AgCuLa<sub>2</sub>Ba<sub>2</sub>O<sub>8</sub> (space group Amm2, no. 38) | vdW-DF-C09 (remark: doubtful: it includes the strain energy of another functional's geometry) | energy of mixing from BaLaCuO4 and BaLaAgO4 in the I4mm structure: -6.802 meV/atom